{"compound": "WSc7Bi7Sr16BaO48", "space_group": "P-1", "method": "HSE06 hybrid DFT", "magnetic moment [μB/atom]": 0.00}
{"compound": "Sn2Ga2Ir4Cs", "space_group": "I4/mmm", "method": "r2SCAN meta-GGA", "magnetic moment [μB/atom]": 0.00}
{"compound": "Al4GaNiCoZr", "space_group": "I4mm", "method": "r2SCAN meta-GGA", "remark": "the magnetic order is undecided", "magnetic moment [μB/atom]": 0.00}
{"compound": "ZnBiBa2O6", "space_group": "Fm-3m", "method": "r2SCAN meta-GGA", "magnetic moment [μB/atom]": 0.10}
{"compound": "KAg2Au3", "space_group": "P6/mmm", "method": "r2SCAN meta-GGA", "magnetic moment [μB/atom]": 0.00}
{"compound": "AuPtCo2Ta3", "space_group": "Cmmm", "method": "r2SCAN meta-GGA", "magnetic moment [μB/atom]": 0.00}
{"compound": "Ra9Hg2Se9", "space_group": "I4/mmm", "method": "r²SCAN+rVV10", "magnetic moment [μB/atom]": 0.00}
{"compound": "AlFeNb", "space_group": "Imma", "method": "r2SCAN meta-GGA", "magnetic moment [μB/atom]": 0.00}
{"compound": "Os5Ti4Ge", "space_group": "P21/m", "method": "r2SCAN meta-GGA", "magnetic moment [μB/atom]": 0.00}
{"compound": "Zr5Cd4", "space_group": "P4/mmm", "method": "DFT (PBEsol)", "magnetic moment [μB/atom]": 0.00}
{"compound": "Ti6BS13Cl", "space_group": "R3", "method": "HSE06+D3", "magnetic moment [μB/atom]": 0.00}
{"compound": "ZrNiAsP", "space_group": "P4/nmm", "method": "r2SCAN meta-GGA", "magnetic moment [μB/atom]": 0.00}
{"compound": "PdZn6O8", "space_group": "Fm-3m", "method": "HSE06 hybrid DFT", "magnetic moment [μB/atom]": 0.00}
{"compound": "RbLa2InO5", "space_group": "Pnma", "method": "r2SCAN meta-GGA", "magnetic moment [μB/atom]": 0.00}
{"compound": "Mn3O2(TeO3)2", "space_group": "C2", "method": "r²SCAN+rVV10", "remark": "the magnetic order is undecided", "magnetic moment [μB/atom]": 0.23}
{"compound": "ReCuNaCl6", "space_group": "P21", "method": "r²SCAN+rVV10", "magnetic moment [μB/atom]": 0.00}
{"compound": "Al2AuAgO4", "space_group": "P-6m2", "method": "r2SCAN meta-GGA", "magnetic moment [μB/atom]": 0.00}
{"compound": "CaYAlO4", "space_group": "I4mm", "method": "r2SCAN meta-GGA", "magnetic moment [μB/atom]": 0.00}
{"compound": "Al3Cd2Ag4", "space_group": "R-3m", "method": "DFT (PBEsol)", "magnetic moment [μB/atom]": 0.00}
{"compound": "SnIr2Ca2", "space_group": "C2/c", "method": "DFT (PBEsol)", "magnetic moment [μB/atom]": 0.00}
{"compound": "Ga15CdCu16Se16S15At", "space_group": "P1", "method": "DFT (PBEsol)", "magnetic moment [μB/atom]": 0.00}
{"compound": "AlBeZnLiS4", "space_group": "I-4", "method": "r2SCAN meta-GGA", "magnetic moment [μB/atom]": 0.00}
{"compound": "Al12O17", "space_group": "Cmcm", "method": "r²SCAN+rVV10", "magnetic moment [μB/atom]": 0.00}
{"compound": "Ga2Zn3N4", "space_group": "P63/mmc", "method": "r2SCAN meta-GGA", "magnetic moment [μB/atom]": 0.00}
{"compound": "κ-Mo4Zr9O3", "method": "r2SCAN meta-GGA", "magnetic moment [μB/atom]": 0.00}
{"compound": "Mo2Ca2SrBa3O12", "space_group": "P-4m2", "method": "HSE06 hybrid DFT", "magnetic moment [μB/atom]": 0.00}
{"compound": "BaNiCu4", "space_group": "P-6m2", "method": "r2SCAN meta-GGA", "magnetic moment [μB/atom]": 0.00}
{"compound": "Ag2Ca3", "space_group": "R-3", "method": "BEEF-vdW", "magnetic moment [μB/atom]": 0.00}
{"compound": "RaAg2GeSe4", "space_group": "I-42m", "method": "r2SCAN meta-GGA", "magnetic moment [μB/atom]": 0.00}
{"compound": "In3TlAuCs", "space_group": "P4/nmm", "method": "r²SCAN+rVV10", "magnetic moment [μB/atom]": 0.00}
{"compound": "Al7Ga6MoSb7As7", "space_group": "R3", "method": "r²SCAN+rVV10", "remark": "the magnetic order is undecided", "magnetic moment [μB/atom]": 0.11}
{"compound": "W2ReGa", "space_group": "P4/nmm", "method": "r2SCAN meta-GGA", "magnetic moment [μB/atom]": 0.00}